formula & symmetry & system & functional & remark & result \\
\hline
aqueous cleavage of the Si-O bond of Si(CH$_{2}$OH)(OH)$_{2}$-OSiH$_{3}$ (a cluster model of a low-k film or a silane's monolayer) by HF with H$_{3}$O⁺ & - & 3 more waters included explicitly, 1 mol dm⁻³ etchant with its components already associated, proceeds associatively & r2SCAN-D4/SMD//B3LYP-D4 & this method missed its lab check; the change with temperature is unreliable & log10 of the pseudo-first-order Eyring rate constant per bond in s⁻¹ at 80 °C and 1 mol/L preassociated etchant 5.2 \\
ZnInGaO4 & R3m & interstitial Mg, ordered model, charge +2 & PBEsol (partly with r2SCAN force constants) + T-matrix & not checked against measurements; the defect's scattering is probably a little low; a charged defect's resonance can depend on the cell's size; the real, disordered material conducts heat much less well & lowest phonon scattering resonance frequency (sharp or broad) from phase-shift analysis 2.5 THz \\
4H-carborundum & - & Ir$_{Si}$, 4H polytype, charge 0, spin 1/2, on the hexagonal site of Si, about Cs symmetry, nucleus: Si with 4 C at 1.86 to 1.88 Å, 3.11 Å from the atom with the most spin, mean of 2 alike & HSE06 & - & atomic spin population (Voronoi partitioning) 0.031 electrons; s contribution to the site's PAW-sphere spin magnetisation 0.003 electrons; local p-channel spin population (PAW-sphere projection) 0.002 electrons; N$_{d}$↑ − N$_{d}$↓ in the atom's PAW sphere 0.008 electrons \\
HfZrO4 & Pc & C on O's site next to F on O's site, polar orthorhombic phase, Hf and Zr in alternate (001) planes, charge 0, spin 1/2, on the O site with 1 Hf and 2 Zr at a mean 2.11 Å and the O site with 2 Hf and 2 Zr at a mean 2.19 Å, about C1 symmetry, nucleus: Zr with 6 O at 2.04 to 2.32 Å and 1 C at 2.22 Å, 2.22 Å from the atom with the most spin & HSE06 & this charge is never the stable one & f-orbital spin population in the atom's PAW sphere 0.001 electrons \\